Computed values

Crystal; Symmetry; observed; Theory; Remark; ω_LO(Γ) [cm^-1]
perovskite neodymium gallium oxide; -; -; DFT (PBEsol); the highest of several in any direction; 628
layered lithium cobalt dioxide; R-3m; -; r2SCAN+D4; the highest of several in any direction; 691
terbium(III) phosphate (TbPO4); I41/amd; -; r2SCAN+D4; the highest of several in any direction; 1189
pyrophanite (manganese metatitanate); -; -; HSE06 hybrid DFT; the highest of several in any direction; 768
SbSeI; Pnma; -; PBE0; the highest of several in any direction; 235
kyawthuite (bismuth antimonate); -; -; RPBE; the highest of several in any direction; 664
TbMnO3; Pnma; -; B3LYP; the highest of several in any direction; 704
wulfenite (lead molybdenum oxide); I41/a; -; r2SCANh; the highest of several in any direction; 913
scheelite-type barium molybdate(VI); -; -; PBE+U; the highest of several in any direction; 881
CdO; Fm-3m; zone-centre LO phonon = 527 cm⁻¹ (cubic); vdW-DF2; the same as its TO mode, since it is a metal in this method; 210
hetaerolite (zinc manganese oxide); -; -; r2SCAN+U; "the highest of several in any direction; with HSE06's ε∞"; 727
zirconium trisulphide (ZrS3); P21/m; -; PBE+D3; the highest of several in any direction; 514
dodecacalcium hepta-aluminate (Ca12Al14O33); I-4; -; DFT (PBEsol); the highest of several in any direction; 912
geikielite (magnesium titanium trioxide); -; -; DFT (PBE); the highest of several in any direction; 778
rock-salt europium monoselenide; Fm-3m; zone-centre LO phonon = 182 cm⁻¹ (cubic, 300 K, IR measurement); r2SCAN+rVV10; the same as its TO mode, since it is a metal in this method; 141
silver orthomolybdate (Ag2MoO4); Fd-3m; -; r2SCAN meta-GGA; the highest of several; 864
zircon-type ScPO4; I41/amd; -; B3LYP; the highest of several in any direction; 1196
rock-salt argentous fluoride; -; zone-centre LO phonon = 9.6 THz (NaCl structure); vdW-DF-cx; the same as its TO mode, since it is a metal in this method; 191
orthorhombic cesium sulphate; -; -; r2SCANh; the highest of several in any direction; 1175
1T-stannic sulfide; -; -; r2SCAN+D4; the highest of several in any direction; 359
monoclinic zinc tungsten oxide; -; -; r2SCAN meta-GGA; the highest of several in any direction; 897
rubidium hexafluorozirconate (Rb2ZrF6); P-3m1; -; r2SCAN+D3; the highest of several in any direction; 587
tetragonal BiOI; P4/nmm; -; r2SCAN0; the highest of several in any direction; 526
xenotime yttrium(III) phosphate; I41/amd; -; HSEsol; the highest of several in any direction; 1218
orthorhombic YFO; -; -; revPBE+D3; the highest of several in any direction; 562
hausmannite (manganomanganic oxide); -; -; PBE+D3; "D3 may have made this false; the highest of several in any direction"; 618
beta-dipotassium chromate; -; -; PBE+U; the highest of several in any direction; 956
Bi2Mo2O9; P21/c; -; HSE06 hybrid DFT; the highest of several in any direction; 973
monoclinic lanthanum orthovanadate; -; -; r2SCAN meta-GGA; the highest of several in any direction; 943
spinel CdCr2O4; Fd-3m; -; revPBE+D3; the highest of several; 634
rutile tin(IV) oxide; -; -; r2SCAN0; the highest of several in any direction; 785
normal spinel magnesium aluminium oxide; -; -; PBE0; the highest of several; 861